We ran HSE06 on r²SCAN geometries on an In atom (bonded to 5 O at 2.07 to 2.30 Å) (the highest in coupling of 3 such) in amorphous oxide with a metal composition of In:Ga:Zn = 3:2:1 (melt-quench model no. 3, without defects) (remark: such values missed their lab check, which had only other elements; a learned potential made the glass) and found that its C_Q (e²qQ/h) of ¹¹⁵In is 260 MHz.
We ran r2SCAN on an In atom (bonded to 5 O and 1 H; to 6 O without the defect; 2.07 Å from the defect) at interstitial H (charge -1; as H on metal; nearest metals Ga at 1.6 Å, In at 2.1 Å, In at 2.6 Å, In at 3.2 Å and In at 3.5 Å) in amorphous In-Ga oxide (In:Ga = 2:1) (remark: such values missed their lab check, which had only other elements; a learned potential made the glass; usually not the lowest form at this charge; the sign means little, as η is near 1) and found that its C_Q (e²qQ/h) of ¹¹⁵In is 245 MHz and its quadrupole asymmetry parameter η is 0.98.
When an In atom (bonded to 5 O; to 6 O without the defect; 2.55 Å from the defect) at an O vacancy (charge +2; the missing O was bonded to 2 In and 2 Zn; nearest metals Zn at 2.2 Å, In at 2.5 Å, In at 2.6 Å, Zn at 2.7 Å and Zn at 3.1 Å) in a-InZnO (In:Zn = 1:2) is calculated with r2SCAN (remark: such values missed their lab check, which had only other elements; a learned potential made the glass), the C_Q (e²qQ/h) of ¹¹⁵In is -254 MHz and the quadrupole asymmetry parameter η is 0.85.
When an In atom (bonded to 6 O; 3.73 Å from the defect) at an O vacancy (charge +2; the missing O was bonded to 1 In and 2 Zn; nearest metals Zn at 2.0 Å, In at 2.0 Å, Zn at 2.1 Å, Ga at 3.5 Å and In at 3.7 Å) in amorphous oxide with a metal composition of In:Ga:Zn = 1:2:1 is calculated with r2SCAN (remark: such values missed their lab check, which had only other elements; a learned potential made the glass; includes a lasting rearrangement of the glass), the C_Q (e²qQ/h) of ¹¹⁵In is -132 MHz and the quadrupole asymmetry parameter η is 0.58.